Simulation summary

Calculations on Cs3Ho3US8 (space group R-3m) with r²SCAN+rVV10 yield an abs(ms) on U (SOC, no 4f moments) of 1.77 μB.
Calculations on TiV6Sn6 (space group P6/mmm) with r²SCAN yield a DOS at EF of 0.39 per eV per atom.
With r²SCAN, we obtain for Ca5Ge2P (space group I4/mcm) a nearest-neighbour spacing d(Ge–Ge) of 2.58 Å, a shortest Ca–Ge distance of 3.05 Å and a shortest Ca–P distance of 3.20 Å.
Calculations on the 193Ir Mössbauer parameters of Y4RuIr (space group C2/c) with r²SCAN yield an Ir quadrupole splitting of 2.74 mm/s, a principal EFG component Vzz at the Ir site of 16.6 ×10²¹ V/m² and an asymmetry parameter η of the Ir EFG tensor of 0.66.
With r²SCAN + spin-orbit coupling, we obtain for MnZnAl2 (space group I4/mmm) a magnetocrystalline anisotropy coefficient of -0.41 MJ/m³ and a magnetocrystalline anisotropy energy of -0.14 meV per magnetic atom.
With r²SCAN+rVV10, we obtain for the 197Au Mössbauer parameters of C20H15AuN2Sn (space group C2/c) an Au quadrupole splitting of -9.79 mm/s, a principal EFG component Vzz at the Au site of -92.1 ×10²¹ V/m² and an asymmetry parameter η of the Au EFG tensor of 0.13.
With r²SCAN with HSE06 band edges, we obtain for antisite barium on the palladium sublattice in BaPd(PO4)2 (space group C2/m) (in equilibrium with the phases into which the crystal would decompose) (remark: further charges may be stable) a formation energy (charge 0, Fermi level at VBM) of 4.89 eV, a formation energy (charge -1, Fermi level at VBM) of 6.07 eV and a formation energy (charge -2, Fermi level at VBM) of 7.47 eV.
Calculations on kesterite Ag2ZnGeSe4 with GW (G0W0 from r²SCAN) yield a calculated electronic band gap of 1.5 eV.
Calculations on CsVOF3 (space group Pbam) (at 300 K) with r²SCAN+U yield a median phonon MFP for thermal transport of 2.7 nm and a median lifetime of the phonons responsible for heat conduction of 1.4 ps.
Calculations on amorphous S-Sb-Si (10 at.% Sb and 6 at.% Si, balance S) with a learned potential (remark: the network and its density may be an artifact of the potential) yield a mean coordination number (MCN) of 2.227.
With r²SCAN with HSE06 band edges, we obtain for aluminum-site titanium in 3C-aluminum nitride (in the growth that favours it most) (remark: further charges may be stable) a defect formation energy at mid-gap of 0.50 eV.
Calculations on Ca4PbPo5 (space group I4/mmm) with r²SCAN shifted to the HSE06 gap + spin-orbit coupling yield a direct absorption coefficient at 589 nm of 20 per μm.
With r²SCAN, we obtain for LaIrCuGe2 (space group I-4m2) a principal EFG component Vzz at the Ir site of -15.2 ×10²¹ V/m² and an asymmetry parameter η of the Ir EFG tensor of 0.00.
With r²SCAN with HSE06 band edges, we obtain for antisite barium on the calcium sublattice in double perovskite Ba2CaTeO6 (remark: further charges may be stable) a ZPL of the conduction-band-to-defect transition (initial charge state +1) of 4.52 eV, an E_rel (e⁻ capture at q = +1) of 1.52 eV, an average phonon energy ⟨ħω⟩ for electron trapping at a defect of charge +1 of 55 meV, a lower bound on the HR factor for electron capture at charge +1 of 27.8, a classical NMP barrier (e⁻ capture, initial charge state +1) of 1.48 eV and an emission peak energy for radiative electron capture in charge state +1 of 3.00 eV.
With r²SCAN with HSE06 band edges, we obtain for oxygen-site nitrogen in BaHf2O5 (space group C2/m) (site 4i at 0.24 0 0.9, in the growth that favours it most) (remark: further charges may be stable) a defect formation energy at mid-gap of 0.48 eV.
Calculations on TaCoAs (space group Pnma) with r²SCAN + spin-orbit coupling yield an orbital moment of Ta for c-axis magnetisation of -0.026 μB, an orbital moment μL of Ta for b-axis magnetisation of -0.026 μB and an orbital moment μL of Co for b-axis magnetisation of 0.062 μB.
With r²SCAN with HSE06 band edges, we obtain for antisite nitrogen on the oxygen sublattice in Zr2ON2 (space group P1) (site 1a at 0.29 0.3 0.82, in the growth that favours it most) (remark: further charges may be stable) a defect formation energy at mid-gap of 0.72 eV.
With HSE06 + spin-orbit coupling, we obtain for holes in BiInS3 (space group Pnma) a largest ratio of power factor to scattering time at 900 K of 50 ×10¹⁰ W/(m K² s).
Calculations on the 193Ir Mössbauer spectrum of Eu2IrGa3 (space group P63/mmc) with r²SCAN yield an Ir quadrupole splitting of -0.76 mm/s, a principal EFG component Vzz at the Ir site of -4.85 ×10²¹ V/m² and an asymmetry parameter η of the Ir EFG tensor of 0.34.
With HSE06 + spin-orbit coupling, we obtain for holes in the valence band of Cd5Te4Se (space group P3m1) a largest ratio of power factor to scattering time at 300 K with a thermopower of at least 100 μV/K in magnitude of 1.2 ×10¹⁰ W/(m K² s) and a largest ratio of power factor to scattering time at 600 K with a thermopower of at least 100 μV/K in magnitude of 8.7 ×10¹⁰ W/(m K² s).
With r²SCAN, we obtain for the 193Ir Mössbauer spectrum of Nb12IrPt3 (space group Pmmm) an Ir quadrupole splitting of 0.06 mm/s, a principal EFG component Vzz at the Ir site of 0.39 ×10²¹ V/m² and an asymmetry parameter η of the Ir EFG tensor of 0.44.
With r²SCAN+rVV10, we obtain for CsTlHg2Cl6 (space group C2/c) a principal EFG component Vzz at the Hg site of -45.6 ×10²¹ V/m², an asymmetry parameter η of the Hg EFG tensor of 0.14, a Hg quadrupolar coupling constant CQ (absolute value) of 426 MHz and a Hg NQR frequency ν_NQR (highest line) of 214 MHz.
With r²SCAN + spin-orbit coupling, we obtain for electrons in Sb4O5Br2 (space group P21/c) a largest ratio of power factor to scattering time at 600 K of 19 ×10¹⁰ W/(m K² s).
With r²SCAN + spin-orbit coupling, we obtain for ScCoPdGa (space group F-43m) a magnetocrystalline anisotropy coefficient of -0.55 MJ/m³.